DFT results

titanium (Ti) (space group P63/mmc, #194), under uniaxial tension along [10-10], all other stress components relaxed | r2SCAN (remark: in r2SCAN the structure is unstable, or nearly so, even before it's strained; run without spin, though a magnetic state lies lower at the highest stress) | ΔV/V_0 at 1% tensile strain: 0.4 % | ΔV/V_0 at 2.5% tensile strain: 0.9 % | ΔV/V_0 at 5% tensile strain: 1.7 % | ΔV/V_0 at 7.5% tensile strain: 2.5 % | ΔV/V_0 at 10% tensile strain: 3.1 % | ΔV/V_0 at 12.5% tensile strain: 3.4 %
amorphous In-Ga oxide (In:Ga = 1:5), O atom (bonded to 2 In and 1 Ga; 2.82 Å from the defect) at interstitial H (charge -1; as H on metal; nearest metals Ga at 1.7 Å, In at 2.3 Å, Ga at 2.5 Å, In at 2.8 Å and In at 3.1 Å) | HSE06 on r2SCAN geometries (remark: such values missed their lab check; a learned potential made the glass; usually not the lowest form at this charge) | ¹⁷O NMR quadrupolar coupling parameter C_Q: 5.40 MHz